Simulation summary

Ge + Pb system (two neutral atoms in free space), lowest-lying electronic state obtained / scalar-relativistic r²SCAN / HOMO energy at 1.4 Å: -6.25 eV / HOMO energy at 1.5 Å: -6.06 eV / HOMO energy at 1.6 Å: -5.89 eV / HOMO energy at 1.8 Å: -5.57 eV / HOMO energy at 2 Å: -5.19 eV / HOMO energy at 2.2 Å: -4.86 eV
an isolated pair of neutral As and Tl atoms, lowest electronic state found / scalar-relativistic r²SCAN / HOMO energy at 1.4 Å: -6.21 eV / HOMO energy at 1.5 Å: -6.06 eV / HOMO energy at 1.6 Å: -5.92 eV / HOMO energy at 1.8 Å: -5.64 eV / HOMO energy at 2 Å: -5.37 eV / HOMO energy at 2.2 Å: -5.02 eV
an isolated pair of neutral H and He atoms, lowest electronic state found / scalar-relativistic r²SCAN / HOMO energy at 0.6 Å: -2.70 eV / HOMO energy at 0.7 Å: -3.18 eV / HOMO energy at 0.8 Å: -3.78 eV / HOMO energy at 0.9 Å: -4.43 eV / HOMO energy at 1 Å: -5.06 eV / HOMO energy at 1.1 Å: -5.64 eV
an isolated pair of neutral B and Co atoms, lowest electronic state found / scalar-relativistic r²SCAN / HOMO energy at 0.35 Å: -3.77 eV / HOMO energy at 0.4 Å: -3.47 eV / HOMO energy at 0.45 Å: -3.45 eV / HOMO energy at 0.5 Å: -3.43 eV / HOMO energy at 0.6 Å: -3.38 eV / HOMO energy at 0.7 Å: -3.89 eV
Ti + Ru system (two neutral atoms in free space), lowest-lying electronic state obtained / scalar-relativistic r²SCAN / HOMO energy at 1.2 Å: -3.66 eV / HOMO energy at 1.3 Å: -3.71 eV / HOMO energy at 1.4 Å: -3.84 eV / HOMO energy at 1.5 Å: -4.00 eV / HOMO energy at 1.6 Å: -4.15 eV
K + Mn system (two neutral atoms in free space), lowest-lying electronic state obtained / scalar-relativistic r²SCAN / HOMO energy at 0.5 Å: -4.28 eV / HOMO energy at 0.6 Å: -4.81 eV / HOMO energy at 0.7 Å: -6.59 eV / HOMO energy at 0.8 Å: -6.03 eV / HOMO energy at 0.9 Å: -5.47 eV / HOMO energy at 1 Å: -4.86 eV
Kr + Sb system (two neutral atoms in free space), lowest-lying electronic state obtained / scalar-relativistic r²SCAN / HOMO energy at 3.5 Å: -5.54 eV / HOMO energy at 3.75 Å: -5.67 eV
Ne + Ge system (two neutral atoms in free space), lowest-lying electronic state obtained / scalar-relativistic r²SCAN / HOMO energy at 1.6 Å: -4.17 eV / HOMO energy at 1.8 Å: -4.28 eV / HOMO energy at 2 Å: -4.39 eV / HOMO energy at 2.2 Å: -4.48 eV / HOMO energy at 2.4 Å: -4.55 eV / HOMO energy at 2.6 Å: -4.60 eV
an isolated pair of neutral Si and Bi atoms, lowest electronic state found / scalar-relativistic r²SCAN / HOMO energy at 0.25 Å: -2.73 eV / HOMO energy at 0.3 Å: -2.16 eV / HOMO energy at 0.35 Å: -2.17 eV / HOMO energy at 0.4 Å: -1.99 eV / HOMO energy at 0.45 Å: -2.73 eV / HOMO energy at 0.5 Å: -3.16 eV
Be + Tc system (two neutral atoms in free space), lowest-lying electronic state obtained / scalar-relativistic r²SCAN / HOMO energy at 1.4 Å: -5.29 eV / HOMO energy at 1.5 Å: -5.35 eV / HOMO energy at 1.6 Å: -5.14 eV / HOMO energy at 1.8 Å: -4.41 eV / HOMO energy at 2 Å: -3.99 eV
an isolated pair of neutral Kr and Cs atoms, lowest electronic state found / scalar-relativistic r²SCAN / HOMO energy at 0.7 Å: -2.97 eV / HOMO energy at 0.8 Å: -2.61 eV / HOMO energy at 0.9 Å: -2.32 eV / HOMO energy at 1 Å: -2.01 eV / HOMO energy at 1.1 Å: -2.70 eV / HOMO energy at 1.2 Å: -2.86 eV
Sr + Lu system (two neutral atoms in free space), lowest-lying electronic state obtained / scalar-relativistic r²SCAN / HOMO energy at 2.4 Å: -2.88 eV / HOMO energy at 2.6 Å: -2.96 eV / HOMO energy at 2.8 Å: -3.01 eV / HOMO energy at 3 Å: -3.09 eV
an isolated pair of neutral In and Te atoms, lowest electronic state found / scalar-relativistic r²SCAN / HOMO energy at 0.8 Å: -2.95 eV / HOMO energy at 0.9 Å: -2.05 eV / HOMO energy at 1 Å: -2.29 eV / HOMO energy at 1.1 Å: -2.76 eV / HOMO energy at 1.2 Å: -3.24 eV / HOMO energy at 1.3 Å: -3.68 eV
Na + Ba system (two neutral atoms in free space), lowest-lying electronic state obtained / scalar-relativistic r²SCAN / HOMO energy at 0.5 Å: -3.31 eV / HOMO energy at 0.6 Å: -3.61 eV / HOMO energy at 0.7 Å: -2.73 eV / HOMO energy at 0.8 Å: -3.16 eV / HOMO energy at 0.9 Å: -2.53 eV / HOMO energy at 1 Å: -3.37 eV
O + Ge system (two neutral atoms in free space), lowest-lying electronic state obtained / scalar-relativistic r²SCAN / HOMO energy at 0.45 Å: -3.08 eV / HOMO energy at 0.5 Å: -2.69 eV / HOMO energy at 0.6 Å: -2.61 eV / HOMO energy at 0.7 Å: -2.86 eV / HOMO energy at 0.8 Å: -2.62 eV / HOMO energy at 0.9 Å: -3.83 eV
Y + Mo system (two neutral atoms in free space), lowest-lying electronic state obtained / scalar-relativistic r²SCAN / HOMO energy at 0.7 Å: -4.02 eV / HOMO energy at 0.8 Å: -4.40 eV / HOMO energy at 0.9 Å: -5.01 eV / HOMO energy at 1 Å: -5.62 eV / HOMO energy at 1.1 Å: -4.93 eV / HOMO energy at 1.2 Å: -4.64 eV